Calculated properties

Within r2SCAN, a CaGa2S4(120) slab [#14] is found to have an ionization potential of 5.75 eV.
a K2TbCl5(011) slab [#62] was studied in r2SCAN (remark: 4f levels left out), where its ionization potential equals 6.82 eV.
The (001) surface of orthorhombic CaZrO3 [Pnma] was studied in r2SCAN, where its ionization potential equals 6.13 eV.
an orthorhombic Ca2Si(001) slab [#62] was studied in r2SCAN, where its ionization potential equals 2.68 eV.
a Na2AsTe2(010) slab [#19] was studied in r2SCAN+rVV10, where its ionization potential equals 4.80 eV.
Within r2SCAN+rVV10, the (112) surface of MgZnS2 [P-4m2] is found to have an ionization potential of 6.50 eV.
Within r2SCAN+U, a TbCrTeO6(10-12) slab [#163] (remark: 4f levels left out) is found to have an ionization potential of 5.33 eV.
The (100) surface of ZrSnO4 [Cmmm] was studied in r2SCAN, where its ionization potential equals 7.67 eV.